{"compound": "GaN with 33.3% cation-site Yb doping in the layered-hexagonal (h-BN-type) phase, layers held planar", "system": "fully relaxed Ga32Yb16N48 supercell, one special quasi-random structure", "method": "r2SCAN+rVV10", "remark": "the same calculation in HSE06 missed its lab check; 4f levels left out", "theoretical band gap (counting any defect levels) [eV]": 1.5}
{"compound": "gas-phase dissociative ionization e⁻ + MoO2MeCl → MoO2Cl + CH3⁺ + 2 e⁻", "method": "CCSD(T)//ωB97X-D3(BJ)", "remark": "not checked against measurements; some of this molecule's thresholds have a large triples correction", "thermochemical threshold energy at 0 K [eV]": 12.78}
{"compound": "Cu2O(100) slab with 5.6 bridge-bonded OH per nm² (native Cu oxide model)", "system": "reaction O-H* + Ru(tmm)(CO)3 → O-Ru(CO)3(tmm·H)* (Ru(tmm)(CO)3 = tricarbonyl(trimethylenemethane)ruthenium) at a full inhibitor layer of acetylacetone (enol) (bound by Hacac + OH* → C5H7O2* + H2O; 2.8 per nm²), less one molecule per cell,, 1.43 nm² supercell, gas pressure 10 Pa", "method": "transition-state theory on r2SCAN+rVV10", "remark": "not checked against measurements; with estimated vibrations", "Arrhenius activation energy of the reaction from the adsorbed state (250 °C) [eV]": 1.09, "log10 of the prefactor of the reaction from the adsorbed state in s⁻¹ (250 °C)": 12.9, "log10 of the rate constant of the reaction from the adsorbed state in s⁻¹ (250 °C)": 2.4, "log10 of the reverse rate constant in s⁻¹ (250 °C)": 6.0, "log10 of the forward rate per site in s⁻¹, ignoring the reverse reaction (250 °C)": -5.9}
{"compound": "an isolated pair of neutral Fe and Nb atoms", "system": "lowest electronic state found, classical scattering by the repulsive part of the potential, by centre-of-mass energy", "method": "scalar-relativistic CCSD(T)", "remark": "not checked against measurements; less sure, as one determinant describes the pair poorly", "momentum-transfer cross section (at 100 eV) [Å²]": 3.50, "momentum-transfer cross section (at 300 eV) [Å²]": 2.31, "momentum-transfer cross section (at 1000 eV) [Å²]": 1.35, "momentum-transfer cross section (at 3000 eV) [Å²]": 0.707}
{"compound": "OH-terminated amorphous Ta2O5 (4.7 OH nm⁻²)", "system": "reaction O-H* + MoO2Cl2 → O-MoO2Cl* + HCl at a full inhibitor layer of ethanol (bound by EtOH + OH* → C2H5O* + H2O; 4.7 per nm²), less one molecule per cell,, A = 1.27 nm² per cell", "method": "optB88-vdW//r2SCAN+rVV10", "remark": "not checked against measurements; from a constrained structure, not a true saddle; one patch of a glass that a learned potential made; the products lie above the transition state; the slab has a lower form", "transition-state energy (relative to the separated reactants) [eV]": -0.72, "shift of the transition-state energy by the inhibitor (inhibited less uninhibited surface, each at its best site) [eV]": 0.53}
{"compound": "1,3-CHD(ads) on Rh(211)", "system": "chd: 1,3-cyclohexadiene", "method": "r2SCAN+rVV10//rev-vdW-DF2", "remark": "the same calculation in rev-vdW-DF2 missed its lab check on binding energies; the slab's lower magnetic state isn't used", "harmonic free energy of adsorption at 10 Pa (200 °C) [eV]": -1.98, "harmonic free energy of adsorption at 10 Pa (300 °C) [eV]": -1.70, "harmonic free energy of adsorption at 10 Pa (400 °C) [eV]": -1.43}
{"compound": "α-silicon nitride", "space_group": "P31c", "system": "Re dopant on a Si site, Wyckoff 6c, CN = 4 (N), d_avg = 1.74 Å", "method": "HSE06", "remark": "spin-orbit coupling matters here, and is left out; less sure for a partly filled d or f shell; the host's gap may be too narrow", "transition level above valence band (-1/-3) [eV]": 5.30, "transition level below conduction band (-1/-3) [eV]": 0.83}
{"compound": "Pca2₁ ZrO2 with 6.25% Ti on the cation sites", "system": "biaxially strained (+2%) (001) film, single Zr30Ti2O64 SQS, coherent polarization reversal, O-crossing path through Pbcm (cation planes traversed)", "method": "r2SCAN+rVV10", "mean travel of the anions relative to the cations [Å]": 0.780, "effective charge of an anion over its travel [e]": -2.07}
{"compound": "reaction [Ag(H2O)4]⁺ + C6H5N3 ⇌ [Ag(C6H5N3)(H2O)3]⁺ + H2O in aqueous solution", "system": "ligand, in any protonation state: benzotriazole", "method": "r2SCAN-D4/SMD//B3LYP-D4 with 12 explicit outer waters", "remark": "the same calculation in ωB97M-V/SMD missed its lab check; the method's mean absolute error on like measurements is 1.9 log units", "log10 of the binding constant at 25 °C": 1.1}
{"compound": "3C-silicon carbide", "space_group": "F-43m", "system": "Pt dopant on a C site, zero net charge", "method": "PBEsol (partly with r2SCAN force constants) + T-matrix and Boltzmann transport", "remark": "the same calculation in r2SCAN missed its lab check; rough, as it's largely extrapolated to long waves; from a small supercell, whose images affect the defect strongly", "lattice thermal conductivity at 300 K (1e21 defects/cm³) [W/(m K)]": 34.6}
{"compound": "amorphous In-Ga-Zn oxide (In:Ga:Zn = 4:1:1)", "system": "In atom (neighbours O at 2.07, 2.17, 2.21 and 2.24 Å; nearest metal Zn at 2.91 Å; 2.64 Å from the defect) with the most spin in its sphere at an O vacancy (charge +1; the missing O was bonded to 3 In and 2 Zn; nearest metals In at 2.4 Å, Zn at 2.4 Å, In at 2.5 Å, Zn at 2.5 Å and In at 2.6 Å)", "method": "LAK on r2SCAN geometries", "remark": "not checked against measurements; a learned potential made the glass; it may ionize in a larger cell; the isotropic part lacks core polarization; this form is never the stable one in HSE06", "isotropic ¹¹⁵In hyperfine coupling [MHz]": 3921, "principal ¹¹⁵In hyperfine value (smallest in size) [MHz]": 3844, "principal ¹¹⁵In hyperfine value (middle in size) [MHz]": 3849, "principal ¹¹⁵In hyperfine value (largest in size) [MHz]": 4070}
{"compound": "thermal ALD of RhSi on Si-terminated MnP-type RhSi(011) (axes b < a < c) from RhH(PF3)4, then SiH2I2", "system": "doses: 10 Pa for 2 s then 100 Pa for 10 s, with 5 s purges", "method": "a mean-field microkinetic model on rev-vdW-DF2 (worse than guessing on published processes)", "remark": "this model missed its lab check; growth from the precursor alone may be false; no growth of RhSi; that may be false, as this functional puts deposition too far uphill", "net Rh growth per cycle (100 °C) [atoms/nm²]": 0.00, "net Si growth per cycle (100 °C) [atoms/nm²]": 0.00}
{"compound": "amorphous InGaZnO4 of low density (5.53 g/cm³)", "system": "O atom (bonded to 2 Ga and 2 Zn at 1.87 to 2.26 Å), defect-free, quenched sample 5", "method": "r2SCAN", "remark": "such values missed their lab check; a learned potential made the glass", "quadrupole coupling C_Q of ¹⁷O [MHz]": -3.60, "field-gradient asymmetry η": 0.60}
{"compound": "gas-phase dissociation Ni(CO)(CNMe) → Ni(CNMe) + CO", "system": "CNMe: methyl isocyanide", "method": "r2SCAN-D4//ωB97X-D3(BJ)", "remark": "not checked against measurements", "bond dissociation energy at 0 K [eV]": 2.46}
{"compound": "Al substitution for W at the (103)[010] symmetric tilt GB in C11b-type WSi2", "system": "one impurity atom per 1.00 nm²", "method": "r2SCAN", "remark": "not checked against measurements", "Rice-Wang change in the work of separation per solute atom (negative if embrittling) (solute at its most stable site on either fracture surface) [eV]": -2.64, "change in the work of separation per area (solute at its most stable site on either fracture surface) [J/m²]": -0.42, "free-surface segregation energy from a substitutional site in bulk WSi2 (negative if bound) (solute at its most stable site on either fracture surface) [eV]": -3.72}
{"compound": "orthorhombic molybdenum monoboride", "system": "structure optimized with r2SCAN, axes chosen so that b > a > c", "method": "PBEsol", "ballistic conductance per area (across the (001) plane) [×10¹⁵ S/m²]": 1.24, "ballistic conductance per area (across the (100) plane) [×10¹⁵ S/m²]": 0.932, "ballistic conductance per area (across the (010) plane) [×10¹⁵ S/m²]": 0.996, "ballistic conductance per area (across the (110) plane) [×10¹⁵ S/m²]": 0.950, "ballistic conductance per area (across the (101) plane) [×10¹⁵ S/m²]": 1.06, "ballistic conductance per area (across the (011) plane) [×10¹⁵ S/m²]": 1.20}
{"compound": "aluminum arsenide (AlAs)", "system": "B interstitial", "method": "DD-RSH-CAM", "remark": "a lower state may be missing; the guest may have taken a host atom's site; this method missed its lab check", "transition level above valence band (+3/+1) [eV]": 0.58, "transition level below conduction band (+3/+1) [eV]": 1.65}
{"compound": "niobium arsenide (NbAs)", "space_group": "I4_1md", "system": "freestanding 1.21 nm (100) film, d = 7 ML, current parallel to [001], T = 300 K", "method": "RPBE on rescaled r2SCAN geometries", "remark": "not checked against measurements; functionals differ widely on its moments; very sensitive to the Fermi level", "ballistic conductance per width (Fermi level shifted by -0.2 eV) [G₀/nm]": 2.44, "ballistic conductance per width (Fermi level shifted by -0.1 eV) [G₀/nm]": 2.67, "ballistic conductance per width (Fermi level shifted by +0.1 eV) [G₀/nm]": 1.68, "ballistic conductance per width (Fermi level shifted by +0.2 eV) [G₀/nm]": 2.13}
{"compound": "clean Si(100)-p(2×2) with buckled dimers", "system": "surface Si atom (bonded to 3 Si, and to O of the adsorbate; 0.4 Å below the adsorbate-free surface's top heavy atom) beside intact adsorbed acetic acid, adsorbate coverage of 0.85 per nm²", "method": "r2SCAN+rVV10", "shortest bond length Si-Si [Å]": 2.34, "longest bond length Si-Si [Å]": 2.35, "bond length Si-O (to the adsorbate) [Å]": 1.70}
{"compound": "sinoite (disilicon dinitride oxide)", "system": "Cl dopant on a N site", "method": "HSE06", "zero phonon line (hole capture at charge -1) [eV]": 4.17, "relaxation energy (hole capture at charge -1) [eV]": 1.45, "emission peak if radiative (hole capture at charge -1) [eV]": 2.73, "emission width at 300 K (hole capture at charge -1) [eV]": 0.79}
{"compound": "polar Pca2₁ phase of ZrO2 with 6.25 cat.% La and compensating vacancies on 1.56% of O sites, the La filling adjacent cation planes perpendicular to b in turn", "system": "σ = 0, Zr30La2O63 supercell", "method": "HSE06", "remark": "not checked against measurements", "theoretical band gap (counting any defect levels) [eV]": 5.0}
{"compound": "substitutional F on the O site in amorphous In-Zn-O (In:Zn = 1:1)", "system": "n-type limit (EF at the CBM), ½F2 and ½O2 reservoirs, O site with pre-defect bonds Zn–O 1.93, 1.95, 2.18 Å and In–O 2.05 Å", "method": "HSE06 (relaxed in HSE06)", "remark": "a learned potential made the glass; not checked against measurements; one site in one model; includes a lasting rearrangement of the glass", "formation energy (charge -1) [eV]": 3.54}
{"compound": "an isolated pair of neutral H and Mn atoms", "system": "lowest electronic state found, head-on collision, by centre-of-mass energy", "method": "scalar-relativistic LDA", "remark": "not checked against measurements", "distance of closest approach (at 1000 eV) [Å]": 0.1501, "distance of closest approach (at 3000 eV) [Å]": 0.0733}
{"compound": "cubic In2O3 (Ia-3) doped with 1.9×10²¹ cm⁻³ Ti (6.25% of the In sites)", "system": "neutral dopant in a periodic supercell, site coordinated by 6 O, undoped r2SCAN lattice parameters, site symmetry 2, without SOC", "method": "HSE06 on r2SCAN geometries", "remark": "not checked against measurements; another form is close in energy, and other methods may prefer it", "band velocity relative to the undoped band's (corrected for the array's band folding, at the Fermi surface)": 0.86, "spectral weight kept by the unfolded band (at the Fermi surface) [%]": 80, "share of the band on Ti (at the Fermi surface) [%]": 11, "share of the band on the replaced atom before doping (at the Fermi surface) [%]": 3.2}